## amorphous SiO2 with 4.1 OH/nm², reaction [CHO2]* + Mo(CO)6 → [CHO2]Mo(CO)5* + CO at a full inhibitor layer of HCOOH (bound by HCOOH + OH* → CHO2* + H2O; 4.1 per nm²), 1.45 nm² cell, gas at 10 Pa
transition-state theory on r²SCAN+rVV10 results
remark: not checked against measurements; one patch of a glass that a learned potential made; the slab has a lower form; with estimated vibrations
Ea for desorption of the gaseous product (Arrhenius, 250 °C): 0.11 eV
lg(A/s⁻¹), desorption of the gaseous product, T = 250 °C: 13.5
decadic logarithm of the rate constant for release of the gaseous product from the surface in s⁻¹ at 250 °C: 12.4